DFT results

Crystal & Symmetry & Theory & ε$_{misfit}$ on Si(001) (best match with symmetry retained) [%] & Minimum matching area on Si(001) within 2% lattice mismatch [Å²] & Misfit strain ε on Si(001) (optimal simple match with symmetry preserved) [%] & in-plane strain for the best simple epitaxial match to the silicon (001) substrate [%] \\
\hline
Na4Sr4ZrTiO10 & P4 & DFT (r2SCAN) & 0.3 & 59 & 0.3 & 0.3 \\